DFT results

Task: estimate the r2SCAN+D3(BJ)-ATM result for the (110) surface of BaSr3Zn2 [C2/m] (12.8 Å film).
Answer: calculated band-gap energy 0.0 eV

Task: estimate the HSE06 result for a (11-20)-oriented PtKO6I surface [#149] (7.8 Å thin film).
Answer: calculated minimum direct band gap 2.146 eV

Q: What does LDA give for a (10-10)-oriented Y3PTe2 surface [#164] (14.3 Å thin film) (remark: doubtful: it includes the strain energy of another functional's geometry)?
A: The surface energy is 1.3 J/m².

Task: estimate the LDA result for a N(As) center (site 3 of 8) in Al3In5As8 [#160] (1/24 substitution) (remark: doubtful: it includes the strain energy of another functional's geometry).
Answer: energy of substitution 0.6 eV

Q: What does HSE06 give for a (001)-oriented ZrCu2SSeTe surface [#12] (7.0 Å thin film)?
A: The CBM depth below vacuum is 3.6 eV.

Q: What does PBEsol give for a neutral Ba(i) center in GaBa [#166] (Ba-rich case, periodic cell with 28 atoms)?
A: The defect formation enthalpy ΔH_f is 1.2 eV.

Task: estimate the r²SCAN result for a (100)-oriented W2GeSi3 surface [#11] (9.1 Å thin film).
Answer: electronic DOS in a window of about ±0.2 eV centered on the Fermi energy 0.418 states/eV per atom

Task: estimate the evGW@r2SCAN result for a P(N) center in Cd2RuC6N6 [#162] (1/18 substitution).
Answer: calculated max. energy gap near E_F 4.292 eV and calculated gap between the highest occupied and lowest unoccupied levels 4.292 eV

Task: estimate the MS-PBEl result for the (001) surface of LaScIn [P4/nmm] (7.8 Å film) (remark: doubtful: it includes the strain energy of another functional's geometry).
Answer: surface energy 0.5 J/m²

Q: What does optB88-vdW give for a (110)-oriented Rh5Ir3 surface [#123] (5.7 Å thin film) (remark: doubtful: it includes the strain energy of another functional's geometry)?
A: The surface energy is 2.8 J/m².

Q: What does PBEsol give for a (010)-oriented AlY4Cl5 surface [#12] (5.6 Å thin film)?
A: The calculated band-gap energy is 0.0 eV.

Q: What does PBEsol give for a (100)-oriented AuKCl2 surface [#12] (16.3 Å thin film)?
A: The surface energy is 0.1 J/m².

Task: estimate the r2SCAN+rVV10 result for an I(Se) center in Pb3S2Se [#15] (1/6 substitution) (remark: doubtful).
Answer: energy of substitution 0.3 eV

Q: What does r2SCAN+rVV10+SOC give for NiHfSi3 [#65]?
A: The electronic DOS in a window of about ±0.2 eV centered on the Fermi energy is 0.188 states/eV per atom.

Q: What does HSE06 give for Ir3ZnGa2 [P4/mmm]?
A: The electronic DOS in a window of about ±0.4 eV centered on the Fermi energy is 0.155 states/eV per atom.

Q: What does r²SCAN give for a (11-20)-oriented AlK2F6 surface [#164] (11.2 Å thin film) (remark: doubtful: a missing or small moment may come from starting with too little spin, or none)?
A: The electronic DOS in a window of about ±0.2 eV centered on the Fermi energy is 1.351 states/eV per atom.

Q: What does SOGGA11 give for a Sn(As) center (next to 6 In) in AlIn5As3Sb3 [#38] (1/12 substitution)?
A: The electronic DOS in a window of about ±0.4 eV centered on the Fermi energy is 0.357 states/eV per atom.

Q: What does rVV10 give for a neutral V(Br) center (2-fold site) in tellurium tetrabromide [#15] (30-atom supercell) (remark: doubtful: it relaxed to a cell whose proportions differ from the given one's by over 8%)?
A: The total magnetization of the cell is 1 μB and the largest atomic spin magnetic moment is 0.277 μB.

Q: What does HSE06 give for a neutral Vac(Ge) center in VTi3Si2Ge2 [#47] (32-atom supercell)?
A: The electronic DOS in a window of about ±0.4 eV centered on the Fermi energy is 0.478 states/eV per atom.

Task: estimate the r2SCAN+rVV10 result for a Pb(Li) center in lithium manganese(III) oxide [#70] (1/8 substitution).
Answer: total magnetization of the cell 1 μB and largest atomic spin magnetic moment 4.322 μB

Q: What does N12 give for Al2Ag3Ni3 [#25]?
A: The electronic DOS in a window of about ±0.4 eV centered on the Fermi energy is 0.554 states/eV per atom.

Task: estimate the HSE06 result for a neutral V(Ti) center (8-fold site) in Ti5P3 [#193] (P-rich case, periodic cell with 32 atoms) (remark: doubtful: it includes the strain energy of another functional's geometry).
Answer: defect formation enthalpy ΔH_f -0.1 eV

Task: estimate the r²SCAN result for Ni4Pt2Co [#12] (remark: doubtful: it includes the strain energy of another functional's geometry).
Answer: heat of formation 0.0 eV/atom

Task: estimate the PBEsol result for Ni7Al3 [C2/m].
Answer: electronic DOS in a window of about ±0.2 eV centered on the Fermi energy 0.736 states/eV per atom, G_VRH 82.45 GPa, isotropic Young's modulus in the Voigt–Reuss–Hill (VRH) scheme 216.9 GPa, polycrystalline Poisson's ratio ν (Hill average) 0.316, isotropic aggregate V_P 6.440 km/s and polycrystalline transverse sound velocity 3.343 km/s